Calculated properties

Compound, System, Theory, Remark, Result
α-cristobalite SiO2(101) surface with 4.9 single silanol groups per nm², "N atom (in C8H19HfN2; bonded to 2 C and Hf; accepting an H bond from O) of the adsorbed product of the step O-Hf(NEt2)3* → O-Hf(NEt2)(NEtCHMe)* + HNEt2 (earlier: Hf(NEt2)4 binds at O-H and loses NEt2 as HNEt2), surface coverage 0.61 nm⁻²", r²SCAN ΔSCF on r²SCAN+rVV10 geometries, not checked against measurements; the product may have lower forms, core-level N 1s binding-energy shift (relative to N bonded to 2 C and Hf in gaseous Hf(NEt2)4) 0.49 eV; initial-state part of the N 1s shift (relative to N bonded to 2 C and Hf in gaseous Hf(NEt2)4) 0.89 eV; final-state (screening) part of the N 1s shift (relative to N bonded to 2 C and Hf in gaseous Hf(NEt2)4) -0.40 eV
a-In-Ga-O (cation ratio In:Ga = 1:5), "Ga atom (bonded to 4 O; 2.82 Å from the defect) at interstitial H (charge +1; as a hydroxyl; nearest metals Ga at 2.4 Å, Ga at 2.5 Å, In at 2.7 Å, Ga at 2.8 Å and Ga at 3.0 Å)", DFT-r2SCAN, "not checked against measurements; a learned potential made the glass; without the cell's charged background, about 0.2 eV higher per unit of positive charge; with the core hole its sign may differ", "Ga 1s XPS binding energy shift (initial-state approximation) referenced to the mean of all Ga sites in the defect-free film 0.18 eV; ΔEB(Ga 1s, initial state) with respect to the same site in the defect-free cell -0.01 eV"